{"compound": "amorphous Nb2O5 with one added K atom", "system": "charge +1, mean over cells", "method": "HSE06 on r2SCAN geometries", "remark": "not checked against measurements; a learned potential made the glass", "migration barrier over 10 Å from the lowest-energy site [eV]": 2.49}
{"compound": "an extra Mg atom in amorphous sp²-bonded BN", "system": "charge 0, mean over cells", "method": "HSE06 on r2SCAN geometries", "remark": "not checked against measurements; the glass is a bond-switching model; may be too low, as a lower state was found", "migration barrier over 10 Å from the lowest-energy site [eV]": 2.64}
{"compound": "interstitial Zn in PSG, P/Si = 0.125", "system": "charge 0, mean over cells", "method": "r²SCAN", "remark": "not checked against measurements; the glass is a bond-switching model; an electronic state is unsure", "migration barrier over 10 Å from the lowest-energy site [eV]": 1.96}
{"compound": "amorphous Si2N2O with one added Ru atom", "system": "charge 0, mean over cells", "method": "HSE06 on r2SCAN geometries", "remark": "not checked against measurements; a learned potential made the glass; the guest binds to a flaw of the glass in some cells", "migration barrier over 10 Å from the lowest-energy site [eV]": 2.95}
{"compound": "amorphous Sc2O3 with one added Al atom", "system": "charge +3, mean over cells", "method": "PBEsol on r2SCAN geometries", "remark": "not checked against measurements; a learned potential made the glass; a lower path may be missing", "migration barrier over 10 Å from the lowest-energy site [eV]": 3.56}
{"compound": "one excess Li atom in amorphous Si-rich silicon nitride (SiN) hydrogenated to 13 at.% H", "system": "charge +1, mean over cells", "method": "HSE06 on r2SCAN geometries", "remark": "not checked against measurements; the glass is a bond-switching model", "migration barrier over 10 Å from the lowest-energy site [eV]": 1.51}
{"compound": "extra Ba atom in amorphous fluorosilicate glass (SiOF) with 7% F", "system": "charge +2, mean over cells", "method": "r²SCAN", "remark": "not checked against measurements; the glass is a bond-switching model", "migration barrier over 10 Å from the lowest-energy site [eV]": 1.27}
{"compound": "an extra Mg atom in hydrogenated amorphous silicon, with 10% H", "system": "charge 0, mean over cells", "method": "HSE06 on r2SCAN geometries", "remark": "not checked against measurements; a learned potential made the glass; a saddle is unconfirmed; may be too low, as a lower state was found", "migration barrier over 10 Å from the lowest-energy site [eV]": 2.13}
{"compound": "amorphous Al2O3 with one added In atom", "system": "charge +1, mean over cells", "method": "r2SCAN+rVV10 on r2SCAN geometries", "remark": "not checked against measurements; a learned potential made the glass; a lower path may be missing", "migration barrier over 10 Å from the lowest-energy site [eV]": 4.17}
{"compound": "Sb dissolved interstitially in a-SiCN:H with 39% H", "system": "charge 0, mean over cells", "method": "DD-PBE0 on r2SCAN geometries", "remark": "not checked against measurements; the glass is a bond-switching model; charge or spin leaves the guest in some cells", "migration barrier over 10 Å from the lowest-energy site [eV]": 2.84}
{"compound": "amorphous AlN with one added Zn atom", "system": "charge 0, mean over cells", "method": "r2SCAN+rVV10 on r2SCAN geometries", "remark": "not checked against measurements; a learned potential made the glass; a lower path may be missing; charge or spin leaves the guest in some cells", "migration barrier over 10 Å from the lowest-energy site [eV]": 3.05}
{"compound": "amorphous SiO2 with one added Tl atom", "system": "charge +1, mean over cells", "method": "HSE06 on r2SCAN geometries", "remark": "the same calculation in r2SCAN missed its lab check; a learned potential made the glass", "migration barrier over 10 Å from the lowest-energy site [eV]": 0.93}
{"compound": "interstitial Li in low-density vitreous SiO2", "system": "charge +1, mean over cells", "method": "r²SCAN", "remark": "not checked against measurements; the glass is a bond-switching model", "migration barrier over 10 Å from the lowest-energy site [eV]": 0.64}
{"compound": "interstitial Zn atom in porous organosilicate glass (SiCOH) with two methyls per three Si atoms", "system": "charge 0, mean over cells", "method": "r²SCAN", "remark": "not checked against measurements; the glass is a bond-switching model", "migration barrier over 10 Å from the lowest-energy site [eV]": 0.08}
{"compound": "amorphous SiO2 (densified) containing one interstitial Zn atom", "system": "charge 0, mean over cells", "method": "HSE06 on r2SCAN geometries", "remark": "not checked against measurements; the glass is a bond-switching model", "migration barrier over 10 Å from the lowest-energy site [eV]": 1.78}
{"compound": "amorphous SiO2 (densified) containing one interstitial Li atom", "system": "charge +1, mean over cells", "method": "DD-PBE0 on r2SCAN geometries", "remark": "not checked against measurements; the glass is a bond-switching model", "migration barrier over 10 Å from the lowest-energy site [eV]": 0.80}
{"compound": "amorphous Ta2O5 with one added Cu atom", "system": "charge +2, mean over cells", "method": "PBEsol on r2SCAN geometries", "remark": "not checked against measurements; a learned potential made the glass", "migration barrier over 10 Å from the lowest-energy site [eV]": 1.45}
{"compound": "an extra K atom in hydrogenated amorphous silicon carbonitride (SiCN:H) with 21% H", "system": "charge 0, mean over cells", "method": "r2SCAN+rVV10 on r2SCAN geometries", "remark": "not checked against measurements; the glass is a bond-switching model; charge or spin leaves the guest in some cells; the guest binds to a flaw of the glass in some cells; a lower path may be missing", "migration barrier over 10 Å from the lowest-energy site [eV]": 2.80}
{"compound": "amorphous Si2N2O with one added Cu atom", "system": "charge 0, mean over cells", "method": "r²SCAN", "remark": "not checked against measurements; a learned potential made the glass; charge or spin leaves the guest in some cells; an electronic state is unsure; the guest binds to a flaw of the glass in some cells", "migration barrier over 10 Å from the lowest-energy site [eV]": 1.86}
{"compound": "one excess Cu atom in organosilicate low-k dielectric (SiCOH) with 1/4 of bridges as CH2", "system": "charge +1, mean over cells", "method": "HSE06 on r2SCAN geometries", "remark": "not checked against measurements; the glass is a bond-switching model", "migration barrier over 10 Å from the lowest-energy site [eV]": 0.74}
{"compound": "added In atom in a-SiBCN (8% H)", "system": "charge +1, mean over cells", "method": "DD-PBE0 on r2SCAN geometries", "remark": "not checked against measurements; the glass is a bond-switching model; the guest binds to a flaw of the glass in some cells", "migration barrier over 10 Å from the lowest-energy site [eV]": 1.78}
{"compound": "an extra Cu atom in amorphous In2O3", "system": "charge +2, mean over cells", "method": "HSE06 on r2SCAN geometries", "remark": "not checked against measurements; a learned potential made the glass", "migration barrier over 10 Å from the lowest-energy site [eV]": 2.04}
{"compound": "an extra Al atom in organosilicate glass (SiCOH) with one methyl group to three Si", "system": "charge 0, mean over cells", "method": "r2SCAN+rVV10 on r2SCAN geometries", "remark": "not checked against measurements; the glass is a bond-switching model; a lower path may be missing", "migration barrier over 10 Å from the lowest-energy site [eV]": 2.25}
{"compound": "an extra Ru atom in hydrogenated amorphous carbon (a-C:H) with 36% H", "system": "charge 0, mean over cells", "method": "DD-PBE0 on r2SCAN geometries", "remark": "not checked against measurements; the glass is a bond-switching model; a saddle is unconfirmed", "migration barrier over 10 Å from the lowest-energy site [eV]": 3.73}